First-principles data

SOGGA gives an Al-for-Ni substitution (AlNi) (site 3 of 3) in Co3 Ni5 in Cmmm, orthorhombic (substituted fraction x = 1/20) (remark: doubtful: it includes the strain energy of another functional's geometry) a substitution energy of -1.0 eV.
r2SCAN+D3(BJ) predicts that a (001)-oriented surface of Al2 Ga1 In1 O6 in C2/c, monoclinic (7.8 Å thick film) has a surface energy of 1.7 J/m².
r2SCAN meta-GGA predicts that a neutral Ru-on-W antisite (RuW) in Nb1 Ru1 Ti1 W1 in Pmmm, orthorhombic (simulation box of 32 atoms) has a density of states within about 0.4 eV of the Fermi level of 0.539 states/eV per atom.
WC predicts that a (11-20)-oriented surface of ordered InTe0.5Se0.5 in R-3m, rhombohedral (4.2 Å thick film) has a density of states within about 0.2 eV of the Fermi level of 0.496 states/eV per atom.
vdW-DF-cx gives a neutral Ta vacancy defect (VTa) in Ru3 Ta2 in I4/mmm, tetragonal (ruthenium-rich, 25 atoms/cell) (remark: doubtful: it includes the strain energy of another functional's geometry) a defect formation energy of 2.8 eV.
r2SCAN meta-GGA predicts that a Sb-for-Si substitution (SbSi) in K2NiF4-type Ca2SiO4 (substituted fraction x = 1/5) has a net spin moment of the cell of 1 μB and a largest spin moment on one atom of 0.224 μB.
optB88-vdW gives Cl6 Pd1 Tl2 in Fm-3m, cubic a volume of 26 Å³ per atom.
HSE06 hybrid DFT gives a neutral S interstitial (S_i) in Ba1 Mg1 S4 Si1 in P2_1/m, monoclinic (simulation box of 28 atoms) a calculated widest gap near the Fermi level of 3.912 eV and a calculated gap between filled and empty levels of 3.912 eV.